Simulation summary

r2SCAN gives PmSnSbO6 (P-31c) an energy separation between the two highest valence bands of 0.00 eV.